First-principles data

## WS2:Ti ([Ti] = 10^15.8 cm⁻³, growth temperature 1100 °C, anion share 0.7)
VASP (PBEsol) results
remark: an upper limit
log10 of the compensating charge per cm³: 12

## TiN: the TiN(001) surface with 2 O, 1 W and 3 H added, structure 37fd06
Our DFT code (PBEsol) results
energy from the start: -8.39 eV

## SnO:Na ([Na] = 10^19.7 cm⁻³, growth temperature 400 °C, anion share 1)
Our DFT code (r2SCAN) results
remark: an upper limit
log10 of the compensating charge per cm³: 12

## sodium-doped SnS with a dopant concentration of 10^18.7 cm⁻³, annealed at 250 °C after growth at 300 °C, an anion share of 1 and a hydrogen partial pressure of 10^0 bar
VASP (PBEsol with hybrid band edges) results
remark: hydrogen from H2 or its compound with the anion, whichever gives it the lower chemical potential
log10 of the holes per cm³: 18.72
acceptor level: 0.00140 eV
log10 of the solubility per cm³: 19.70
supersaturation: -0.245 eV

## Si: the Si(001) surface with 1 Ge and 3 H added, structure e618a3
r²SCAN results
energy from the start: -0.32 eV

## 1.13 µm of Ga2AsP, doped to 1e15 cm⁻³
diode avalanche simulation with ionisation coefficients from HSE06-matched PBE bands and PBE phonons results
breakdown voltage: 48.4 V

## BaRu2P2 [I4/mmm, tetragonal]
GGA-PBE results
density: 6.64 g/cm³
energy above competing phases: -289 meV/atom
cohesive energy: 5.43 eV/atom
states at Fermi level: 0.34 per eV per atom

## Ti3Nb2Ge3 [P3]
r²SCAN results
density: 6.96 g/cm³
cohesive energy: 5.46 eV/atom
states at Fermi level: 0.80 per eV per atom

## ZnTe:Li ([Li] = 10^15 cm⁻³, growth temperature 930 °C, anion share 1)
HSE (33% exact exchange) defect and phase energies in mass action results
supersaturation: -1.50 eV

## Lu3BiV4O16 [P-4m2, tetragonal]
r²SCAN results
formation energy: -2.96 eV/atom

## InP doped with zinc to a concentration of 1.1×10¹⁵ cm⁻³ at a strain of +0.51%
effective-mass theory with HSE06 parameters and dopant level, in ionisation statistics results
freeze-out temperature: 71.2 K

## Th3ZrS4 [Cmmm, orthorhombic]
r²SCAN results
volume: 22.0 Å³/atom

## ThAgAu2 [Pmmn, orthorhombic]
r²SCAN results
volume: 21.8 Å³/atom

## Cs2Ni3Sn5 (0001) surface [R-3m, rhombohedral], spin-restricted
GGA-PBE results
surface energy: 0.05 J/m2

## SnO:Tl ([Tl] = 10^18.3 cm⁻³, growth temperature 610 °C, anion share 1)
HSE (33% exact exchange) defect energies in mass action results
remark: in holes, at the solubility limit
log10 of the doping limit per cm³: 19.07

## CdSb2O4 [C2/m]
r²SCAN results
volume: 16.6 Å³/atom